DFT results

With PET-OMat-S (machine-learned potential), we obtain for La3Ru4Fe4B6 (Fmm2) a min. optical phonon freq. at Γ (imag. as negative) of 56.52 cm⁻¹. Calculations on Ge$_2$N$_2$O (Imm2) (+3% uniaxial strain parallel to [010]) with GGA-PBE yield a maximum distance from Ge to its first-shell neighbors of 1.871 Å and an average transverse strain of -0.597 %. With GGA-PBE, we obtain for cubic barium zirconate (Pm$\bar{3}$m) ([001]–[110] shear strain: +1.5%) a hole conductivity effective mass (directional harmonic mean) of 1.230 m₀, an energy difference ΔE with respect to the unstrained lattice of 0.847 meV atom⁻¹ and a tangential stress of 1.296 GPa. Calculations on Cd$_2$HgS$_2$Te (P3m1) with Stillinger-Weber (force field) yield an elastic stiffness coefficient c$_{44}$ of 24.93 GPa, a polycrystalline Poisson's ratio ν (Hill average) of 0.289, a longitudinal wave velocity of the polycrystalline aggregate of 3.759 km s⁻¹, a S-wave velocity of the polycrystalline material of 2.048 km s⁻¹ and a Debye characteristic temperature from elastic data of 225.4 K.